First-principles data

formula	space group	case	functional	remark	result
Pb₂SnI₆	P3̄m1, #164	-	r2SCAN+rVV10	-	ΔEf -0.9 eV atom⁻¹
Ba₃ZrTi₂O₉	P4/mmm, #123	+0.5% biaxial strain in the (001) plane	GGA-PBEsol	-	a-axis lattice constant 4.083 Å; c lattice constant 12.06 Å; crystal density 6.133 g/cm3; average nearest-neighbour interatomic distance 2.166 Å; distance from oxygen to the closest atom in its first coordination shell 1.940 Å; maximum distance from O to its first-shell neighbors 2.126 Å
LuTi2S4I	P4/mmm	-	GGA-PBE	-	density of states within about 0.2 eV of the Fermi energy 0.539 states/eV per atom
Ba₂ZrTiO₆	P4/mmm, #123	-	GGA-PBE	-	c33 280.9 GPa; c44 99.38 GPa
Y2GeSiO7	Cm	-	GGA-PBEsol	-	V/N 13 Å3/atom
CaSc2NbO6	R32	-	SevenNet-l3i5 (machine-learned potential)	-	V/N 13 Å3/atom
Ca3Hf3Si2C2	P-4m2	-	WC	doubtful: it includes the strain energy of another functional's geometry	ΔEf -0.2 eV atom⁻¹
BiSb₃Pb₄O₁₄	R3̄m, #166	-	GGA-PBE	-	directional harmonic mean hole mass ⟨1/mh*⟩⁻¹ 4.375 m0
TaNbO₅	Cmcm, #63	at 8 GPa	HSE06@PBE	-	theoretical direct gap Eg,dir 4.439 eV
Pb₅STe₄	I4/mmm, #139	-	GGA-PBEsol	doubtful: it includes the strain energy of another functional's geometry	ΔEf -0.4 eV atom⁻¹
YGa₃Al₂N₆	P3m1, #156	-	DFT-LDA	-	directional harmonic mean hole mass ⟨1/mh*⟩⁻¹ 0.843 m0
LiBiTe₂	R3̄m, #166	-	SevenNet-0 (machine-learned potential)	-	isotropic shear modulus μ (Hill approximation) 16.05 GPa; Young's modulus E in the Hill approximation 41.33 GPa; c11 55.00 GPa; c12 21.24 GPa; c13 22.36 GPa; c33 49.87 GPa